Computed values

## L12 Rh3Ti
r2SCAN results
solar absorptance of a flat surface: 33 %
plasmonic figure of merit −ε′/ε″ at 800 nm: 0.00
reflectivity at 800 nm: 63 %
daylight transmittance at a film thickness of 10 nm: 9 %

## AcLiSb2S (P4/nmm)
r²SCAN+rVV10 results
solar absorptance of a flat surface: 40 %
plasmonic figure of merit −ε′/ε″ at 1064 nm: 1.32
reflectivity at 1064 nm: 65 %
daylight transmittance at a film thickness of 10 nm: 63 %
absolute reflectance anisotropy between polarizations at 1064 nm: 62 points